DFT results

amorphous In-Ga mixed oxide with a molar In-to-Ga ratio of 1:5, In atom (bonded to 4 O; to 5 O without the defect; 3.84 Å from the defect) at an O vacancy with two H 3.9 and 4.1 Å away (charge 0; as two H on metals; the missing O was bonded to 3 Ga; the metals nearest to the vacant site are Ga at 2.1 Å, Ga at 2.1 Å, Ga at 2.8 Å, Ga at 2.9 Å and Ga at 2.9 Å) by LAK on r2SCAN geometries (remark: such values missed their lab check, which had only other elements; a learned potential made the glass; includes a lasting rearrangement of the glass) -> ¹¹⁵In NMR quadrupolar coupling parameter C_Q -88 MHz
amorphous oxide with a metal composition of In:Ga:Zn = 4:1:1, In atom (bonded to 5 O; 3.76 Å from the defect) at an O vacancy holding one H (charge -1; as H on metal; the missing O was bonded to 4 In; nearest metals In at 1.8 Å, In at 2.1 Å, In at 2.5 Å, In at 2.5 Å and Ga at 3.4 Å) by r²SCAN (remark: such values missed their lab check, which had only other elements; a learned potential made the glass; it may ionize in a larger cell; metals trap two of the electrons, and in HSE06 such forms are almost never as stable as charge +1) -> ¹¹⁵In NMR quadrupolar coupling parameter C_Q 240 MHz, EFG tensor asymmetry 0.84
amorphous oxide with a metal composition of In:Ga:Zn = 3:2:1, In atom (bonded to 6 O at 2.12 to 2.64 Å), defect-free, quenched sample 8 by HSE06 on r2SCAN geometries (remark: such values missed their lab check, which had only other elements; a learned potential made the glass) -> ¹¹⁵In NMR quadrupolar coupling parameter C_Q 217 MHz
amorphous In-Ga-Zn oxide (In:Ga:Zn = 1:1:2), In atom (bonded to 6 O; 2.90 Å from the defect) at an O vacancy holding two H (charge +2; as one H on metal and a hydroxyl; the missing O was bonded to 2 In and 2 Zn; nearest metals Zn at 1.9 Å, In at 2.2 Å, In at 2.5 Å, Zn at 2.6 Å and Ga at 3.3 Å) by HSE06 on r2SCAN geometries (remark: such values missed their lab check, which had only other elements; a learned potential made the glass) -> ¹¹⁵In NMR quadrupolar coupling parameter C_Q 240 MHz
amorphous oxide with a metal composition of In:Ga:Zn = 3:1:1, In atom (bonded to 5 O; to 6 O without the defect; 2.47 Å from the defect) at an O vacancy (charge +2; the missing O was bonded to 3 In and 1 Zn; nearest metals In at 2.5 Å, In at 2.6 Å, Zn at 2.7 Å, In at 2.9 Å and In at 3.4 Å) by HSE06 on r2SCAN geometries (remark: such values missed their lab check, which had only other elements; a learned potential made the glass) -> ¹¹⁵In NMR quadrupolar coupling parameter C_Q 208 MHz
a-In$_2$O$_3$, In atom (bonded to 6 O; 3.68 Å from the defect) at an O vacancy with one H 2.8 Å away (charge -1; as H on metal; the missing O was bonded to 4 In; the metals nearest to the vacant site are In at 1.8 Å, In at 2.1 Å, In at 2.1 Å, In at 2.6 Å and In at 3.7 Å) by LAK on r2SCAN geometries (remark: such values missed their lab check, which had only other elements; a learned potential made the glass; it may ionize in a larger cell; metals trap two of the electrons, and in HSE06 such forms are almost never as stable as charge +1) -> ¹¹⁵In NMR quadrupolar coupling parameter C_Q 289 MHz
amorphous In-Zn mixed oxide with a molar In-to-Zn ratio of 1:1, In atom (bonded to 5 O; to 6 O without the defect; 2.79 Å from the defect) at an O vacancy holding one H (charge +1; as H on metal; the missing O was bonded to 3 In and 1 Zn; nearest metals Zn at 1.8 Å, In at 2.2 Å, In at 2.3 Å, In at 2.8 Å and In at 2.9 Å) by HSE06 on r2SCAN geometries (remark: such values missed their lab check, which had only other elements; a learned potential made the glass) -> ¹¹⁵In NMR quadrupolar coupling parameter C_Q 180 MHz
amorphous InGaZnO$_4$ with a low mass density of 5.24 g cm⁻³, In atom (bonded to 4 O; 2.64 Å from the defect) at an O vacancy holding two H (charge 0; as two H on metals; the missing O was bonded to 1 In, 1 Ga and 1 Zn; nearest metals Ga at 1.7 Å, Zn at 2.0 Å, In at 2.6 Å, Zn at 3.0 Å and In at 3.6 Å) by LAK on r2SCAN geometries (remark: such values missed their lab check, which had only other elements; a learned potential made the glass; includes a lasting rearrangement of the glass) -> ¹¹⁵In NMR quadrupolar coupling parameter C_Q 412 MHz